{"formula": "gaseous GeHI2", "case": "name: diiodogermyl radical", "xc": "B2GP-PLYP-D3(BJ)//ωB97X-D3(BJ)", "remark": "not checked against measurements; probably a little low, as the bonds to iodine come out too short", "EA_v [eV]": 2.29, "vertical detachment energy of the anion [eV]": 3.54}